Compound & Functional & Remark & Log10 of the forward rate constant in s⁻¹ (200 °C) & Log10 of the forward rate constant in s⁻¹ (300 °C) & Log10 of the forward rate constant in s⁻¹ (400 °C) & Log10 of the backward rate constant in s⁻¹ (300 °C, per site at unit coverages) \\
\hline
Al(N(CH3)3)(ads) → Al(ads) + N(CH3)3(ads) on Ru(0001) & harmonic transition-state theory on rev-vdW-DF2 & this method missed its lab check on barriers & 1.9 & 3.9 & 5.3 & 6.8 \\
cyclo[CH(O)CHCHCHCH]* → C5H5* + O* on the Mo(321) surface & harmonic transition-state theory on rev-vdW-DF2 & this method missed its lab check on barriers & 10.8 & 11.3 & 11.6 & -6.1 \\